Within rev-vdW-DF2, the band of the antisymmetric Ge-H stretch of GeH3 bonded to Si (4 modes per cell) at the reacting site after the step Ge2H6(g) → GeH3* + GeH3* (at an adatom and the nearest rest atom (bare Si and bare Si)) on clean Si(111)(2×2) with adatoms (cell area 1.5 nm²) (remark: not checked against measurements; the product may have lower forms) is found to have an infrared intensity (per cell, field normal to the surface) of 0.7 km/mol.
The band of the rock of CH3 bonded to N (the 2nd highest in wavenumber of 3 such; 3 modes per cell) at the reacting site after the step N-H* + Hf(NMe2)4 → N-Hf(NMe2)3* + HNMe2 on β-Si3N4(10-10) (NH2: 4.5 nm⁻², NH: 4.5 nm⁻²) (cell area 1.3 nm²) was studied in DFT (PBEsol) (remark: not checked against measurements; the product may have lower forms), where its infrared intensity (per cell, field normal to the surface) equals 5.9 km/mol.